First-principles data

We ran HSE06 ΔSCF on r2SCAN geometries on a metal with a share of the trapped electrons at an O vacancy holding one H (charge -1; with two electrons trapped on metals) in amorphous In-Zn oxide (In:Zn = 5:1) (remark: not checked against measurements; a learned potential made the glass; most sites may ionize in a larger cell; some sites aren't minima in HSE06; most sites are probably less stable than at charge +1) and found that its dispersion (1 s.d.) of indium 3d core-level shifts among the 21 such sites occupied by indium is 0.24 eV.